the CuAgCs₂Br₆ (100) surface (space group I4/mmm) (film 3.7 angstroms in thickness) was studied in MACE-MPA-0 (machine-learned potential), where its surface energy equals 0.1 J m⁻².

A sheet of HfZrS3Se (space group C2/m) (1 layer) was studied in LDA, where its electron effective mass m* equals 0.36 m₀.

The (11-20) surface of Ni7Cu2 (space group P-31m) (8.5 Å film) was studied in r2SCAN, where its WF equals 4.6 eV.

Within PBEsol, the Cd₃Mg₂Te₅ (100) surface (space group C2) (film 20.4 angstroms in thickness) is found to have a surface energy of 0.5 J m⁻².

Within r2SCAN-L, Ag₃Sc₂Mg₂ (space group R3̄m) is found to have a mean density of states in a window of roughly ±0.4 eV centred on EF of 0.610 states/eV per atom.

AlCu₂Co₂ (space group R3̄m) was studied in r2SCAN (remark: doubtful: a missing or small moment may come from starting with too little spin, or none), where its mean density of states in a window of roughly ±0.4 eV centred on EF equals 0.837 states/eV per atom.

Pb substituting for Ag in Ba2AgO3 (space group Immm) (20% Pb) was studied in r2SCAN-L, where its mean density of states in a window of roughly ±0.4 eV centred on EF equals 0.134 states/eV per atom.

Within PBEsol, the Au₃Zr₂Mg (101) surface (space group P4/mmm) (film 11.9 angstroms in thickness) is found to have a mean density of states in a window of roughly ±0.2 eV centred on EF of 0.839 states/eV per atom.

Within HSE06, CrZr₁₀Sb₄As (space group C2) is found to have a mean density of states in a window of roughly ±0.4 eV centred on EF of 0.643 states/eV per atom.

cubic perovskite BaMoO3 (space group Pm-3m) was studied in HSE06, where its mean density of states in a window of roughly ±0.4 eV centred on EF equals 0.299 states/eV per atom.

Within HSE06, a neutral Al vacancy in Ti2AgAl3 (space group R-3m) (24-atom cell) is found to have a mean density of states in a window of roughly ±0.4 eV centred on EF of 0.381 states/eV per atom and a spin polarization near EF of -27.05 %.

the α-Bi₂Rh (010) surface (film 13.6 angstroms in thickness) was studied in PBEsol, where its mean density of states in a window of roughly ±0.2 eV centred on EF equals 0.500 states/eV per atom.

Within HSE06, the Ga₂ZrHf (110) surface (space group I4₁md) (film 5.4 angstroms in thickness) is found to have a calculated band gap of 0.0 eV.

A (112̄0) thin film of ZrLiSe₂ (thickness ~11 Å, Te replacing the outermost Se atoms) was studied in HSE06, where its mean density of states in a window of roughly ±0.2 eV centred on EF equals 0.236 states/eV per atom.

Within r2SCAN+SOC, the Rh₃Ta (0001) surface (space group R3̄m) (film 4.4 angstroms in thickness) is found to have a surface energy of 2.4 J m⁻².

Within HSE06, CdLi₂SiSe₄ (space group I4̄2m) is found to have a calculated band gap of 2.8 eV.

A Zn dopant on an Au site in AuPd₄Ba₂Ge₃ (space group P4̄m2) (on 1 of 4 sublattice sites) was studied in HSE06, where its mean density of states in a window of roughly ±0.4 eV centred on EF equals 0.418 states/eV per atom.

Within HISS, the (100) surface of BaMnAs2O8 (space group C2/m) (4.0 Å film) (remark: not the ground state) is found to have a calculated band gap of 2.0 eV.

A neutral vacant I site in PbCa₂I₆ (space group P3̄1m) (supercell of 27 atoms) was studied in r2SCAN+rVV10, where its total magnetic moment per cell equals 1 Bohr magnetons and its maximum local spin moment equals 0.335 Bohr magnetons.

An Al dopant on a Mn site in LiMnPO₄ (LMP) (space group Cmcm) (on 1 of 4 sublattice sites) was studied in PBEsol (remark: not the ground state), where its total magnetic moment per cell equals 14 Bohr magnetons and its maximum local spin moment equals 4.058 Bohr magnetons.

A neutral vacant Sb site (next to 8 Cs and 3 K) in KRbCs₄Sb₂ (space group P6̄m2) (32-site supercell, all Δμ = 0 relative to the elemental phases) was studied in LDA (remark: doubtful: it includes the strain energy of another functional's geometry), where its defect formation energy equals 3.1 eV.

Neutral Si on the Ir site in Co₃IrSi₂ (space group Pmc2₁) (24-site supercell, all Δμ = 0 relative to the elemental phases) was studied in r2SCAN+rVV10 (remark: doubtful: it includes the strain energy of another functional's geometry), where its defect formation energy equals 1.2 eV.

the TiLiSi₂O₆ clinopyroxene (001) surface (space group C2/c) (film 7.4 angstroms in thickness) was studied in r2SCAN+D3(BJ), where its IP equals 4.7 eV.

the Hf₃Ca₂O₈ (110) surface (space group C2/m) (film 16.4 angstroms in thickness) was studied in PBEsol, where its IP equals 6.0 eV.